DFT results

Formula; Space group; Case; Theory; Remark; Magnetization M [μB/atom]
Co₂Pt₂Fe; Imm2; -; SCAN+rVV10; -; 1.47
TiCo₃Pt₅; Imm2; -; DFT-r2SCAN; -; 0.68
NpSO5; -; sheet, +2.4% biaxial strain in its plane; DFT-HSE06; -; 0.14
La₃MnAlS₇; P6₃; spins ferromagnetic; TM; -; 0.42
Sr₃RuFe₂O₉; P4/mmm; -; rMS-RPBEl; -; 0.66
CoPtFe₆; P-6m2; -; r²SCAN+rVV10; not the ground state; 2.44
VAl₄; Im-3m; -; mBEEF; -; 0.19
HfPdFeGa; F-43m; -; WC; "not the ground state; doubtful: the run may have ended in a false, metastable or unconverged electronic or spin state"; 0.28